Calculated properties

DFT (PBEsol) predicts that trigonal Mg2Cd4S3Se3 (space group P3m1, no. 156) (under biaxial strain of +1% in the (0001) plane) has an energy relative to the unstrained cell of 1.350 meV/atom and a mean in-plane stress, positive in tension of 0.837 GPa. WC predicts that hexagonal Ta3Ru2In3 (space group P-62m, no. 189) has a density of states within about 0.2 eV of the Fermi level of 0.442 states/eV per atom. r2SCAN+SOC gives orthorhombic ZrRhPdAg (space group Pmmm, no. 47) a density of states within about 0.2 eV of the Fermi level of 0.200 states/eV per atom and a mean Fermi velocity of 4.163 10⁵ m/s. DD-r2SCANH gives orthorhombic BaMg3O4 (space group Cmmm, no. 65) a computed band gap of 4.9 eV. optB88-vdW predicts that Cd5S3Te2 (space group I-4m2) (-2.25% uniaxial strain along [001], other dimensions held) has a computed band gap of 0.4 eV. As measured, CdS0.6Te0.4 (alloy) has an optical gap of 1.54 eV (film, direct allowed transition, Tauc plot). OFR2 gives TiO2 (space group C2/m) (on the lattice of ZrO2) a computed band gap of 2.0 eV. In the lab, unstrained TiO2 (phase not stated) shows a band gap of 3.0 eV (bulk). DFT (PBEsol) gives orthorhombic TaV2Ge6 (space group C222, no. 21) a volume of 15 Å³/atom. WC predicts that Cd8S7O (space group P3m1) has a formation energy of -0.7 eV/atom.